Calculated properties

Formula & System & Method & Remark & Result \\
\hline
BH₃(ads) on F-precovered Ir(211) with an F areal density of 12.8 × 10^14 cm⁻² & 1.09 nm² cell & r2SCAN+rVV10//rev-vdW-DF2 & the same calculation in rev-vdW-DF2 missed its lab check on clean surfaces; the layer rearranges into a higher form than its reference, and a lower one may exist & E_ads (negative if bound) -2.22 eV \\
SiCl₃OH adsorbed on the O-precovered (12.9 nm⁻²), Si-terminated (112) surface of tetragonal WSi₂ & 1.24 nm² cell & r2SCAN+rVV10//rev-vdW-DF2 & the same calculation in rev-vdW-DF2 missed its lab check on clean surfaces; the surface itself rearranges; it may split as it lands; may include a further rebuilding of the surface & E_ads (negative if bound) -1.16 eV \\
SiHCl₃* on Co/Si-terminated CoSi(100) with Si* preadsorbed at 13.7 nm⁻² & 1.17 nm² cell & r2SCAN+rVV10//rev-vdW-DF2 & the same calculation in rev-vdW-DF2 missed its lab check on clean surfaces; the slab's lower magnetic state isn't used & E_ads (negative if bound) -0.44 eV \\
adsorbed AlI on Al-terminated NiAl(100) & - & r2SCAN+rVV10//rev-vdW-DF2 & the same calculation in rev-vdW-DF2 missed its lab check & E_ads (negative if bound) -3.18 eV; formation energy relative to Al(s), HI(g) and H₂(g) -2.32 eV \\
HCN on Al/Co-terminated CoAl(110) with 3.3 preadsorbed AlCl per nm² & 0.91 nm² cell & RPBE//rev-vdW-DF2 & the same calculation in rev-vdW-DF2 missed its lab check on clean surfaces & E_ads (negative if bound) -1.69 eV; adsorption energy difference from the bare surface (positive if weaker) -0.22 eV \\
Ru(EtCp)2 adsorbed on bare Ti (0001) & coverage 0.84 per nm², intact & r2SCAN+rVV10 & this method missed its lab check; partly dissociated, with a bond stretched by over 18%; may include a change of the slab's magnetic state; the slab's magnetism is unchecked; the slab's magnetism is probably much exaggerated; at best metastable, as a reacted form is lower in r2SCAN+rVV10 & adsorption energy E_ads (negative = exothermic) -5.00 eV \\
NF₃ adsorbed on NH₂/NH₃-terminated GaN(0001), 3 NH₂ and 1 NH₃ per 4 top Ga atoms & coverage 0.95 per nm², intact & HSE06-D3//r2SCAN+rVV10 & not checked against measurements; the slab has an unscreened polarization field & adsorption energy E_ads (negative = exothermic) -0.12 eV \\
Al/Ru-terminated RuAl(110) with adsorbed HCN & - & optB88-vdW//rev-vdW-DF2 & the same calculation in rev-vdW-DF2 missed its lab check & E_ads (negative if bound) -2.16 eV; formation energy referenced to gas-phase CH₄, NH₃ and H₂ 0.94 eV \\
CH3CH2I adsorbed on Mo(110) precovered with 8.9 Cl per nm² & 1.12 nm² cell & r2SCAN+rVV10//rev-vdW-DF2 & the same calculation in rev-vdW-DF2 missed its lab check on clean surfaces & E_ads (negative if bound) -0.37 eV \\
HCOOH adsorbed on Ru(10-15) precovered with 8.9 CO per nm² & 1.35 nm² cell & rev-vdW-DF2 & this method missed its lab check on clean surfaces; the layer rearranges into a higher form than its reference, and a lower one may exist; the search may have missed a lower arrangement of the layer & E_ads (negative if bound) -0.92 eV \\
Co2(CO)6(HC≡CtBu) adsorbed on the clean Rh(111) surface & coverage 1.01 per nm², intact & rev-vdW-DF2 & the same calculation in r2SCAN+rVV10 missed its lab check; partly dissociated, with a bond stretched by over 18%; at best metastable, as a reacted form is lower in r2SCAN+rVV10 & adsorption energy E_ads (negative = exothermic) -5.79 eV \\
atomic Br adsorbate on Al-terminated Al₃Ta(110) with a preadsorbed Br density of 7.2 per nm² & 1.4 nm² cell & r2SCAN+rVV10//rev-vdW-DF2 & the same calculation in rev-vdW-DF2 missed its lab check on clean surfaces; the surface itself rearranges; the layer rearranges into a lower form than its reference; the layer has a lower arrangement that the search missed; may include a further rebuilding of the surface & E_ads (negative if bound) -3.02 eV \\